1. gaseous Zn(EtCp)2, name: bis(ethylcyclopentadienyl)zinc: G0W0@ωB97X-D3(BJ)//ωB97X-D3(BJ) (remark: not checked against measurements) IE of occupied level 26, numbered from the top with degenerate levels merged 21.7 eV, IE of occupied level 27, numbered from the top with degenerate levels merged 22.3 eV, IE of occupied level 28, numbered from the top with degenerate levels merged 24.5 eV, IE of occupied level 29, numbered from the top with degenerate levels merged 26.0 eV, IE of occupied level 30, numbered from the top with degenerate levels merged 27.0 eV
2. gaseous Ge(OH)(dmamp), name: (1-dimethylamino-2-methyl-2-propoxo)(hydroxo)germanium: G0W0@ωB97X-D3(BJ)//ωB97X-D3(BJ) (remark: not checked against measurements) IE of occupied level 26, numbered from the top with degenerate levels merged 29.3 eV, IE of occupied level 27, numbered from the top with degenerate levels merged 30.1 eV